vapor-phase conversion of CuI and Zn(C2H5)2 into Cu(C2H5) and Zn(C2H5)I by exchange of ligands / PW6B95-D3(BJ)//ωB97X-D3(BJ) (remark: not checked against measurements) / reaction enthalpy at 298 K 1.9 kJ/mol
gas-phase reaction NH3 + cyclo[OSiH2OSiH2OSiH2] → NH2SiH2OSiH2OSiH2OH, second reactant: a molecular model of a siloxane ring of three Si; surface modeled: silica / PBE0-D3(BJ)//ωB97X-D3(BJ) (remark: not checked against measurements) / reaction enthalpy at 298 K 14.1 kJ/mol